First-principles data

When Mo on Nb's site in NbAl3 (I4/mmm) (rich limits set by the pure elements or spontaneous vacancies, ignoring other compounds) is calculated with RPBE on r2SCAN geometries (remark: not checked against measurements), the heat of solution of bulk molybdenum at the Nb-rich limit is 0.46 eV and the heat of solution of bulk molybdenum at the Al-rich limit is -1.21 eV.
When Ag replacing Al in ScAl (Pm3̄m, no. 221) is calculated with RPBE on r2SCAN geometries (remark: not checked against measurements), the defect formation energy of dissolved Ag, chemical potentials fixed by bulk Ag and bulk Al is 0.32 eV.
We ran RPBE on r2SCAN geometries on an Ir interstitial defect in TiAlN₂ (I4₁/amd, no. 141) (an ordered alloy) (remark: not checked against measurements) and found that its dissolution energy of Ir, referenced to bulk Ir is 8.59 eV.
When Ir replacing Rh in RhSi (rhodium silicide) (Pnma, no. 62) is calculated with PBEsol on r2SCAN geometries (remark: not checked against measurements), the defect formation energy of dissolved Ir, chemical potentials fixed by bulk Ir and bulk Rh is 0.25 eV.
When interstitial Be in RuSi (Pm-3m) is calculated with DFT (r2SCAN) (remark: not checked against measurements), the dissolution energy of Be, referenced to bulk Be is 4.02 eV.
When V on Mo's site in MoC (P-6m2) is calculated with optB86b-vdW on r2SCAN geometries (remark: not checked against measurements), the defect formation energy of dissolved V, chemical potentials fixed by bulk V and bulk Mo is 0.08 eV.
When Ir replacing C in Mo₂C (dimolybdenum carbide) (Pbcn, no. 60) (rich limits set by the pure elements or spontaneous vacancies, ignoring other compounds) is calculated with DFT (r2SCAN) (remark: not checked against measurements), the heat of solution of bulk iridium at the Mo-rich limit is 4.42 eV and the heat of solution of bulk iridium at the C-rich limit is 4.93 eV.
When amorphous Ta₂O₅ with one added Ir atom (charge +1, Fermi level at mid-gap, mean over cells' lowest sites) is calculated with DD-PBE0 on r2SCAN geometries (remark: not checked against measurements; a learned potential made the glass), the dissolution energy with respect to a free Ir atom is -4.40 eV.
We ran optB86b-vdW on r2SCAN geometries on Na replacing Si in Ni₂Si (dinickel silicide) (Pnma, no. 62) (remark: not checked against measurements) and found that its defect formation energy of dissolved Na, chemical potentials fixed by bulk Na and bulk Si is 2.89 eV.
We ran PBEsol on r2SCAN geometries on an excess Sr atom dissolved in porous OSG (SiCOH) at two methyl groups per three Si (charge 0, mean over cells' lowest sites) (remark: not checked against measurements; the glass is a bond-switching model) and found that its heat of solution relative to bulk Sr is 0.00 eV and its dissolution energy with respect to a free Sr atom is -1.81 eV.
We ran RPBE on r2SCAN geometries on La on Ti's site in TiN (Fm-3m) (rich limits set by the pure elements or spontaneous vacancies, ignoring other compounds) (remark: not checked against measurements) and found that its heat of solution of bulk lanthanum at the Ti-rich limit is 3.42 eV and its heat of solution of bulk lanthanum at the N-rich limit is 1.66 eV.
When I trapped at a vacancy of Ti in TiSi (Pnma) (I next to 6 Si and 4 Ti, host Si displaced off the lattice sites, including the vacancy's formation, I taken from I2 gas, removed Ti referred to the pure element) is calculated with DFT (r2SCAN) (remark: not checked against measurements), the solution energy without ZPE correction is 6.32 eV and the solution energy E_sol including zero-point energy is 6.34 eV.